Calculated properties

solid Y(ptac)3(bipy), molecular solid in P-1, primitive cell of 2 formula units, assumed to pack like the corresponding erbium compound / rev-vdW-DF2 / mean Y-O bond length 2.324 Å / mean Y-N bond length 2.538 Å / shortest intermolecular d(O···H) 2.45 Å / shortest intermolecular d(F···H) 2.43 Å / shortest intermolecular d(C···H) 2.74 Å / shortest intermolecular d(Y···C) 4.17 Å